DFT results

a dielectric-dependent hybrid + SOC predicts that Sr₀.₅Pb₀.₅Zr₀.₇₅Hf₀.₂₅O₃/BaTiO₃, coherently strained to (001)-oriented BaTiO₃ (remark: this method failed a lab check: barrier for electrons) has an electron barrier from the first layer into the second of -1.241 eV.
r2SCAN+rVV10 gives a Re(101̄0) contact to 1L PdSe₂ (remark: the sheet didn't stay whole) a unrelaxed work of separation of 5.071 J/m², a spacing of 1.629 Å, a work function of the contact of 4.812 eV and a change of vacuum level on adding the sheet of 0.519 eV.
r2SCAN+rVV10 gives R-3m Bi2Te3(0001) on Fm-3m ThO2(111) a work of separation of 0.32 J/m², a shortest distance across of 3.15 Å and an interface dipole of 0.11 eV.
DFT (r2SCAN) predicts that a crystalline ZrAlN₂/amorphous HfSiO₄ stack, with 4.5 O/nm² at the interface (remark: a learned potential made the glass; this method failed its lab check) has an effective work function of 3.918 eV.
DFT (r2SCAN) predicts that a RhSn₂/InAs(110) Schottky contact has an interface energy of 0.80 J/m².
r2SCAN+rVV10 predicts that P6₃/m Ti₃Se₄(101̄0) on top of Fm3̄m HfO₂(110) (remark: this method failed a lab check: work of separation) has a work of separation of 1.70 J/m².
r2SCAN with hybrid band edges gives amorphous Si0.7Ti0.3O1.22N0.52 on GaN (remark: a learned potential made the glass) a hole barrier of 0.052 eV.
r2SCAN+rVV10 gives Pm3̄m TmIn₃(100) on top of F4̄3m SiC(110) (remark: this method failed a lab check: work of separation) a work of separation of 2.52 J/m².
r2SCAN+rVV10 predicts that Fm3̄m LiH(100) on top of F4̄3m ZnSe(100) has a work of separation of 0.61 J/m², a shortest distance across of 1.73 Å and an interface dipole of -1.43 eV.
r2SCAN with HSE06 band edges gives a Bi/6H-SiC(0001) Schottky contact (remark: this method failed its lab check) an electron barrier of 0.98 eV and a hole barrier of 1.93 eV.
hybrid DFT (HSE06) predicts that NiSi₂(110) contact to Si(110) with germanium substituted for silicon at the interface (impurity sheet density 1.59×10¹⁴ cm⁻²) (remark: an idealized interface; the same calculation in r2SCAN failed its lab check) has an electron barrier of 0.46 eV and a hole barrier of 0.69 eV.
a dielectric-dependent hybrid + SOC predicts that β-(In₀.₁₂₅Ga₀.₈₇₅)₂O₃/β-Al₀.₇₅In₀.₅Ga₀.₇₅O₃, coherently strained to (001)-oriented β-Al₀.₇₅In₀.₅Ga₀.₇₅O₃ (remark: this method failed a lab check: barrier for holes) has a hole barrier from the first layer into the second of -0.060 eV.
r2SCAN+rVV10 with HSE06 band edges predicts that the Pmmn Ag₃Sn(001)/I4₁/a NbO₂(100) interface (remark: this method failed a lab check: a barrier's change between two metals on one substrate) has an electron barrier of 0.45 eV and a hole barrier of 1.07 eV.
r2SCAN+rVV10 with HSE06 band edges predicts that the I4/mmm In(101)/P3̄c1 Mg₄Nb₂O₉(0001) interface (remark: this method failed a lab check: a barrier's change between two metals on one substrate) has an electron barrier of 1.89 eV and a hole barrier of 3.36 eV.
r2SCAN+rVV10 gives P31c Ge₃N₄(101̄0) on top of F4̄3m InAs(110) a work of separation of 1.25 J/m², a shortest distance across of 1.87 Å and an interface dipole of 0.13 eV.
r2SCAN+rVV10 gives Pm3̄m ZrIr₃(100) on top of Fm3̄m Ni(100) a work of separation of 4.99 J/m², a shortest distance across of 2.42 Å and a contact potential of -0.03 eV.